Computed values

Within non-SCC DFTB (tight binding), 3C-SiC (space group F-43m) (+1.2% uniaxial strain along [110]) is found to have an energy relative to the unstrained cell of 1.991 meV/atom and a uniaxial stress, positive in tension of 4.954 GPa.
Within rigid-ion Morse (force field), ordered Mg0.25Zn0.75O (space group Cc, no. 9) (-1% biaxial strain in the (001) plane) is found to have an energy relative to the unstrained cell of 1.033 meV/atom and a mean in-plane stress, positive in tension of -1.397 GPa.
Within PET-OMat-S (machine-learned potential), Hf4CP4 (space group I4/mmm, no. 139) (-1.2% biaxial strain in the (001) plane) is found to have an energy relative to the unstrained cell of 3.453 meV/atom and a mean in-plane stress, positive in tension of -1.977 GPa.
Within optB88-vdW, CdI2-type MgI2 (space group P-3m1) (-0.8% biaxial strain in the (0001) plane) is found to have an energy relative to the unstrained cell of 0.726 meV/atom and a mean in-plane stress, positive in tension of -0.453 GPa.
ordered In0.75Ga0.25N (space group P-43m, no. 215) (+0.75% biaxial strain in the (001) plane) was studied in GFN1-xTB (tight binding), where its energy relative to the unstrained cell equals 0.602 meV/atom and its mean in-plane stress, positive in tension equals 0.801 GPa.
Within r2SCAN, Hf2NbO6 (space group P-3m1) (-3% biaxial strain in the (0001) plane) (remark: doubtful) is found to have an energy relative to the unstrained cell of 19.44 meV/atom.
CuGaSe2 (space group P63/mmc) (+3% biaxial strain in the (0001) plane, other dimensions held) was studied in MACE-MPA-0 (machine-learned potential), where its energy relative to the unstrained cell equals 12.06 meV/atom and its mean in-plane stress, positive in tension equals 2.551 GPa.
rock-salt AgBr (space group Fm-3m, no. 225) (+1% biaxial strain in the (111) plane, other dimensions held) was studied in AM05, where its energy relative to the unstrained cell equals 1.310 meV/atom and its mean in-plane stress, positive in tension equals 0.871 GPa.
Within SevenNet-l3i5 (machine-learned potential), BaFe2P2O8 (space group P-1, no. 2) (+2.4% uniaxial strain along [010], other dimensions held) (remark: doubtful) is found to have an energy relative to the unstrained cell of 3.359 meV/atom and a uniaxial stress, positive in tension of 3.375 GPa.
Within PET-OMat-S (machine-learned potential), Mg2MnSe3 (space group C2/m, no. 12) (+2% biaxial strain in the (100) plane, other dimensions held) is found to have an energy relative to the unstrained cell of 7.654 meV/atom and a mean in-plane stress, positive in tension of 2.819 GPa.
Within PET-OMAD-S (machine-learned potential), alpha-WSi2 (+2.4% uniaxial strain along [110], other dimensions held) is found to have an energy relative to the unstrained cell of 10.02 meV/atom and a uniaxial stress, positive in tension of 9.720 GPa.
anatase TiO2 (space group I41/amd, no. 141) (+2% biaxial strain in the (001) plane, other dimensions held) was studied in PBEsol, where its energy relative to the unstrained cell equals 12.80 meV/atom and its mean in-plane stress, positive in tension equals 9.032 GPa.
SnPbSi2Ge4 (space group I-4, no. 82) (+2% biaxial strain in the (001) plane) was studied in LDA, where its energy relative to the unstrained cell equals 6.911 meV/atom and its mean in-plane stress, positive in tension equals 2.200 GPa.
Within SevenNet-0 (machine-learned potential), FeB-type MnB (space group Pnma) (+3% biaxial strain in the (001) plane) is found to have an energy relative to the unstrained cell of 12.77 meV/atom and a mean in-plane stress, positive in tension of 8.187 GPa.
ordered AlP0.5As0.5 (space group R3m, no. 160) (+1% biaxial strain in the (0001) plane) was studied in PBEsol, where its energy relative to the unstrained cell equals 2.226 meV/atom and its mean in-plane stress, positive in tension equals 1.672 GPa.
Within PBEsol, Mn3Co6Ga2Si (space group I4/mmm) (+1% biaxial strain in the (001) plane, other dimensions held) (remark: doubtful) is found to have an energy relative to the unstrained cell of 3.253 meV/atom.